{"compound": "S-covered 4H-SiC(11-20) (bare starting surface, 0.9 S nm⁻²)", "system": "reaction H2S(g) → S(surface) + H2(g), lateral cell area of 1.07 nm²", "method": "HSE06//r²SCAN+rVV10", "remark": "r2SCAN+rVV10 missed its lab check on metals", "mean differential reaction energy over the range from zero to this coverage [eV]": -1.02}
{"compound": "O/GaAs(110) with 17.7 O atoms nm⁻² adsorbed on the originally clean surface", "system": "reaction 1/2 O2(g) → O(surface), lateral cell area of 1.35 nm²", "method": "rev-vdW-DF2//r²SCAN+rVV10", "remark": "r2SCAN+rVV10 missed its lab check on metals; a rebuilt layer, which a real surface needn't reach", "mean differential reaction energy over the range from zero to this coverage [eV]": -2.38, "mean reaction energy between 13.3 nm⁻² and this coverage [eV]": -2.17}
{"compound": "Cl/In0.5Ga0.5As(110) with 8.2 Cl atoms nm⁻² adsorbed on the originally clean surface", "system": "reaction Cl(g) → Cl(surface), lateral cell area of 1.46 nm²", "method": "HSE06//r²SCAN+rVV10", "remark": "r2SCAN+rVV10 missed its lab check on metals; a rebuilt layer, which a real surface needn't reach; the alloy is an ordered stand-in", "mean differential reaction energy over the range from zero to this coverage [eV]": -2.87}
{"compound": "initially bare Si0.5Ge0.5(100), with buckled dimers (p(2×2)), after adsorbing 6.5 Cl per nm²", "system": "reaction 1/2 Cl2(g) → Cl(surface), 1.23 nm² cell", "method": "HSE06//r²SCAN+rVV10", "remark": "r2SCAN+rVV10 missed its lab check on metals; one random arrangement of the alloy", "mean differential reaction energy over the range from zero to this coverage [eV]": -2.34, "mean reaction energy between 4.9 nm⁻² and this coverage [eV]": -2.27}
{"compound": "S/TiN(100) with 16.8 S atoms nm⁻² adsorbed on the originally clean surface", "system": "reaction S(g) → S(surface), lateral cell area of 0.71 nm²", "method": "RPBE//r²SCAN+rVV10", "remark": "not checked against measurements; a rebuilt layer, which a real surface needn't reach; the slab may be too thin", "mean differential reaction energy over the range from zero to this coverage [eV]": -2.73}
{"compound": "Ge(111) terminated with 1 ML Cl (one per top Ge atom) and carrying an extra 6.4 Cl/nm²", "system": "reaction Cl(g) → Cl(surface), lateral cell area of 1.25 nm²", "method": "r²SCAN+rVV10", "remark": "this method missed its lab check on metals; a rebuilt layer, which a real surface needn't reach", "mean differential reaction energy over the range from zero to this coverage [eV]": -2.40}
{"compound": "diamond(111), with one H on each top C atom, after replacing 1.1 H per nm² by F", "system": "reaction H(surface) + HF(g) → F(surface) + H2(g), lateral cell area of 0.88 nm²", "method": "RPBE//r²SCAN+rVV10", "remark": "r2SCAN+rVV10 missed its lab check on metals", "mean differential reaction energy over the range from zero to this coverage [eV]": 0.84}
{"compound": "fluorinated anatase TiO2(001), with 4.7 terminal F per nm², after adsorbing 4.7 HF per nm²", "system": "reaction HF(g) → HF(surface, split or whole), 1.28 nm² cell", "method": "r²SCAN+rVV10", "remark": "not checked against measurements; a rebuilt layer, which a real surface needn't reach", "mean differential reaction energy over the range from zero to this coverage [eV]": -1.30, "mean reaction energy between 3.1 nm⁻² and this coverage [eV]": -1.19}
{"compound": "SrTiO3(001) (tetragonal, TiO2-terminated), starting from the bare surface, with 2.5 O per square nanometre exchanged for 2 Br apiece", "system": "reaction O(surface) + 2 HBr(g) → 2 Br(surface) + H2O(g), lateral cell area of 1.21 nm²", "method": "r²SCAN+rVV10", "remark": "not checked against measurements; a rebuilt layer, which a real surface needn't reach", "mean differential reaction energy over the range from zero to this coverage [eV]": -2.02, "mean reaction energy between 0.8 nm⁻² and this coverage [eV]": -1.92}
{"compound": "initially bare Nb(110), after adsorbing 19.6 S per nm²", "system": "reaction 1/2 S2(g) → S(surface), 0.92 nm² cell", "method": "rev-vdW-DF2//r²SCAN+rVV10", "remark": "r2SCAN+rVV10 missed its lab check; a rebuilt layer, which a real surface needn't reach", "mean differential reaction energy over the range from zero to this coverage [eV]": -3.12, "mean reaction energy between 13.0 nm⁻² and this coverage [eV]": -2.78}
{"compound": "initially bare β-Si3N4(10-10), after replacing 0.8 N per nm² by 3 Br each", "system": "reaction N(surface) + 3/2 Br2(g) → 3 Br(surface) + 1/2 N2(g), 1.32 nm² cell", "method": "r²SCAN+rVV10", "remark": "not checked against measurements; a rebuilt layer, which a real surface needn't reach", "mean differential reaction energy over the range from zero to this coverage [eV]": -7.68}
{"compound": "Br-adsorbed Si(111) (θ = 7.8 Br/nm², clean starting surface: 2×2 with adatoms and rest atoms)", "system": "reaction 1/2 Br2(g) → Br(surface), lateral cell area of 1.53 nm²", "method": "HSE06//r²SCAN+rVV10", "remark": "r2SCAN+rVV10 missed its lab check on metals; a rebuilt layer, which a real surface needn't reach", "mean differential reaction energy over the range from zero to this coverage [eV]": -2.13, "mean reaction energy between 5.2 nm⁻² and this coverage [eV]": -1.95}
{"compound": "initially bare monoclinic WO3(001), after replacing 5.5 O per nm² by 2 Cl each", "system": "reaction O(surface) + 2 HCl(g) → 2 Cl(surface) + H2O(g), 1.08 nm² cell", "method": "HSE06//r²SCAN+rVV10", "remark": "not checked against measurements; a rebuilt layer, which a real surface needn't reach", "mean differential reaction energy over the range from zero to this coverage [eV]": 0.24, "mean reaction energy between 3.7 nm⁻² and this coverage [eV]": 1.15}
{"compound": "initially clean Au(100) after adsorption of 5.9 Cl atoms per nm²", "system": "reaction Cl(g) → Cl(surface), lateral cell area of 1.34 nm²", "method": "RPBE//r²SCAN+rVV10", "remark": "r2SCAN+rVV10 missed its lab check", "mean differential reaction energy over the range from zero to this coverage [eV]": -2.06}
{"compound": "initially bare α-quartz SiO2(0001), closed by siloxane bridges, after replacing 0.7 O per nm² by S", "system": "reaction O(surface) + 1/2 S2(g) → S(surface) + 1/2 O2(g), lateral cell area of 1.44 nm²", "method": "r²SCAN+rVV10", "remark": "not checked against measurements", "mean differential reaction energy over the range from zero to this coverage [eV]": 3.33}
{"compound": "initially clean W(110) after adsorption of 7.1 Br atoms per nm²", "system": "reaction HBr(g) → Br(surface) + 1/2 H2(g), lateral cell area of 0.85 nm²", "method": "RPBE//r²SCAN+rVV10", "remark": "r2SCAN+rVV10 missed its lab check", "mean differential reaction energy over the range from zero to this coverage [eV]": -1.42}
{"compound": "initially bare rutile SnO2(110), after replacing 0.8 O per nm² by 2 F each", "system": "reaction O(surface) + 2 HF(g) → 2 F(surface) + H2O(g), 1.29 nm² cell", "method": "(RPA+rSE)@PBEsol//r²SCAN+rVV10", "remark": "not checked against measurements; sensitive to the slab's thickness", "mean differential reaction energy over the range from zero to this coverage [eV]": -1.94}
{"compound": "GaN(0001), with three F for every four top Ga atoms, after replacing 2.9 N per nm² by 3 F each", "system": "reaction N(surface) + 3 HF(g) → 3 F(surface) + NH3(g), 1.05 nm² cell", "method": "HSE06//r²SCAN+rVV10", "remark": "not checked against measurements; a rebuilt layer, which a real surface needn't reach; the polar slab has an unscreened field", "mean differential reaction energy over the range from zero to this coverage [eV]": -2.37, "mean reaction energy between 1.9 nm⁻² and this coverage [eV]": -2.87}
{"compound": "initially clean Al(100) after adsorption of 9.4 N atoms per nm²", "system": "reaction 1/2 N2(g) → N(surface), lateral cell area of 1.27 nm²", "method": "RPBE//r²SCAN+rVV10", "remark": "r2SCAN+rVV10 missed its lab check; a rebuilt layer, which a real surface needn't reach", "mean differential reaction energy over the range from zero to this coverage [eV]": -1.46, "mean reaction energy between 6.3 nm⁻² and this coverage [eV]": -1.71}
{"compound": "initially bare α-Al2O3(1-102), after adsorbing 1.6 HBr per nm²", "system": "reaction HBr(g) → HBr(surface, split or whole), 1.22 nm² cell", "method": "HSE06//r²SCAN+rVV10", "remark": "not checked against measurements", "mean differential reaction energy over the range from zero to this coverage [eV]": -1.77, "mean reaction energy between 0.8 nm⁻² and this coverage [eV]": -1.78}
{"compound": "initially clean Ir(100) after adsorption of 3.4 Br atoms per nm²", "system": "reaction 1/2 Br2(g) → Br(surface), lateral cell area of 1.18 nm²", "method": "r²SCAN+rVV10", "remark": "this method missed its lab check", "mean differential reaction energy over the range from zero to this coverage [eV]": -2.30, "mean reaction energy between 0.9 nm⁻² and this coverage [eV]": -2.28}
{"compound": "reorganized form of the bare monoclinic ZrO2 (001) facet after HCl adsorption to a coverage of 5.6 nm⁻²", "system": "reaction HCl(g) → HCl(surface, split or whole), lateral cell area of 1.07 nm²", "method": "rev-vdW-DF2//r²SCAN+rVV10", "remark": "not checked against measurements; a rebuilt layer, which a real surface needn't reach", "mean differential reaction energy over the range from zero to this coverage [eV]": -1.49, "mean reaction energy between 2.8 nm⁻² and this coverage [eV]": -1.07}
{"compound": "initially bare Ru(10-10), after adsorbing 13.1 N per nm²", "system": "reaction NH3(g) → N(surface) + 3/2 H2(g), 0.92 nm² cell", "method": "rev-vdW-DF2//r²SCAN+rVV10", "remark": "r2SCAN+rVV10 missed its lab check; a rebuilt layer, which a real surface needn't reach; r2SCAN+rVV10's magnetism here may be an artefact", "mean differential reaction energy over the range from zero to this coverage [eV]": 0.52}
{"compound": "initially bare InP(110), after adsorbing 10.9 H per nm²", "system": "reaction H(g) → H(surface), 1.47 nm² cell", "method": "rev-vdW-DF2//r²SCAN+rVV10", "remark": "r2SCAN+rVV10 missed its lab check on metals; a rebuilt layer, which a real surface needn't reach", "mean differential reaction energy over the range from zero to this coverage [eV]": -2.48}
{"compound": "initially clean wurtzite ZnO(10-10) surface after adsorption of 6.0 H atoms per nm²", "system": "reaction 1/2 H2(g) → H(surface), lateral cell area of 1.34 nm²", "method": "rev-vdW-DF2//r²SCAN+rVV10", "remark": "not checked against measurements", "mean differential reaction energy over the range from zero to this coverage [eV]": -0.30, "mean reaction energy between 4.5 nm⁻² and this coverage [eV]": -0.28}
{"compound": "initially bare Rh(111), after adsorbing 24.1 F per nm²", "system": "reaction 1/2 F2(g) → F(surface), 0.75 nm² cell", "method": "RPBE//r²SCAN+rVV10", "remark": "r2SCAN+rVV10 missed its lab check; a rebuilt layer, which a real surface needn't reach; r2SCAN+rVV10's magnetism here may be an artefact", "mean differential reaction energy over the range from zero to this coverage [eV]": -1.86, "mean reaction energy between 16.1 nm⁻² and this coverage [eV]": -1.89}
{"compound": "initially clean Mo(211) after adsorption of 6.2 N atoms per nm²", "system": "reaction 1/2 N2(g) → N(surface), lateral cell area of 0.97 nm²", "method": "rev-vdW-DF2//r²SCAN+rVV10", "remark": "r2SCAN+rVV10 missed its lab check; r2SCAN+rVV10's magnetism here may be an artefact", "mean differential reaction energy over the range from zero to this coverage [eV]": -1.59, "mean reaction energy between 4.1 nm⁻² and this coverage [eV]": -1.61}
{"compound": "initially clean Ag(100) after adsorption of 6.0 O atoms per nm²", "system": "reaction O(g) → O(surface), lateral cell area of 1.33 nm²", "method": "rev-vdW-DF2//r²SCAN+rVV10", "remark": "r2SCAN+rVV10 missed its lab check", "mean differential reaction energy over the range from zero to this coverage [eV]": -3.73}
{"compound": "clean bixbyite Y2O3(111) with 1.5 O/nm² exchanged for S", "system": "reaction O(surface) + 1/2 S2(g) → S(surface) + 1/2 O2(g), lateral cell area of 1.94 nm²", "method": "rev-vdW-DF2//r²SCAN+rVV10", "remark": "not checked against measurements", "mean differential reaction energy over the range from zero to this coverage [eV]": 1.54}
{"compound": "reconstructed clean C54-TiSi2(001) after adsorption of 0.6 S per nm²", "system": "reaction S(g) → S(surface), lateral cell area of 1.57 nm²", "method": "RPBE//r²SCAN+rVV10", "remark": "not checked against measurements; a rebuilt layer, which a real surface needn't reach", "mean differential reaction energy over the range from zero to this coverage [eV]": -4.73}
{"compound": "initially clean Ta(110) after adsorption of 19.6 O atoms per nm²", "system": "reaction O(g) → O(surface), lateral cell area of 0.92 nm²", "method": "r²SCAN+rVV10", "remark": "this method missed its lab check; a rebuilt layer, which a real surface needn't reach", "mean differential reaction energy over the range from zero to this coverage [eV]": -7.72}
{"compound": "F/HfN(100) with 4.9 F atoms nm⁻² adsorbed on the originally clean surface", "system": "reaction HF(g) → F(surface) + 1/2 H2(g), lateral cell area of 0.81 nm²", "method": "rev-vdW-DF2//r²SCAN+rVV10", "remark": "not checked against measurements; r2SCAN+rVV10's magnetism here may be an artefact", "mean differential reaction energy over the range from zero to this coverage [eV]": -2.39}